DFT results

1. cubic Co3NiSi8 in Pm-3m: PET-OMat-S (machine-learned potential) ΔEf -0.44 eV per atom
2. monoclinic Hf4AuAgAl6 in C2/m: PBE (remark: doubtful: it includes the strain energy of another functional's geometry) ΔEf -0.44 eV per atom
3. θ-tantalum nitride: MACE-MPA-0 (machine-learned potential) ΔEf -1.10 eV per atom [measured: TaN (phase not stated): formation enthalpy -58.2 kcal/mol (298 K)]
4. hexagonal Ca3TiCP2 in P-6m2: PBE ΔEf -0.43 eV per atom
5. hexagonal ReSSe in P63mc: optB88-vdW ΔEf -0.26 eV per atom
6. hexagonal W3MoS8 in P-6m2: rev-vdW-DF2 (remark: doubtful: it includes the strain energy of another functional's geometry) ΔEf -0.98 eV per atom
7. monoclinic FeNiP2S6 in C2: PBEsol (remark: doubtful: it includes the strain energy of another functional's geometry) ΔEf -0.27 eV per atom
8. GaAlB2N4 in P3m1: PET-OMat-S (machine-learned potential) (remark: doubtful: it includes the strain energy of another functional's geometry) ΔEf -0.29 eV per atom
9. NiGe in Pmmn: RPBE (remark: doubtful: it includes the strain energy of another functional's geometry) ΔEf -0.18 eV per atom
10. rhombohedral Ag3Cu2NiSn2 in R3m: SevenNet-l3i5 (machine-learned potential) ΔEf 0.09 eV per atom
11. hexagonal In2PI in P-6m2: LDA ΔEf -0.15 eV per atom
12. orthorhombic Ga4PAs2Sb in Amm2: PBEsol ΔEf -0.24 eV per atom
13. rock-salt zinc telluride in Fm-3m: r²SCAN+D3(BJ) (remark: doubtful: it includes the strain energy of another functional's geometry) ΔEf -0.23 eV per atom [measured: ZnTe (zincblende, F-43m): formation enthalpy -119.2 kJ/mol (298 K)]
14. orthorhombic Pb2SnTiS6 in Pmm2: r2SCAN (remark: doubtful: it includes the strain energy of another functional's geometry) ΔEf -0.75 eV per atom
15. cubic ZrVCl6 in Fm-3m: SevenNet-0 (machine-learned potential) (remark: not the ground state) ΔEf -1.52 eV per atom
16. tetragonal CdAlInTe4 in I-4: SevenNet-l3i5 (machine-learned potential) ΔEf -0.44 eV per atom